DFT results

r2SCAN gives Cu2InGaTe2Se2 (Fmm2) (remark: without LO-TO splitting) a maximum zone-center phonon frequency (no LO-TO splitting) of 230 cm-1.

PBEsol predicts that Pb3GeS3Se (Pmmm) (lattice fixed to that of SnPb3S3Se) (remark: without LO-TO splitting) has a maximum zone-center phonon frequency (no LO-TO splitting) of 193 cm-1.